We ran transition-state theory on rev-vdW-DF2//r²SCAN+rVV10 (no better than guessing on published processes) on the initial uptake of triethylaluminium after the inhibitor (dimethylamino)trimethylsilane (100 Pa; a full layer wherever it stays) on bare W(110) versus amorphous SiO2 with 4.1 OH per nm² (precursor at 10 Pa) (remark: this method missed its lab check on sticking probabilities; first steps on ideal surfaces, not a film's selectivity; one patch of a glass that a learned potential made; the slab has a lower form; this approach missed its lab check on selectivity; uptake on SiO2 may be too high; uptake on W(110) is rough) and found that its log10 of the W(110)/SiO₂ uptake rate ratio at 150 °C is 13.2.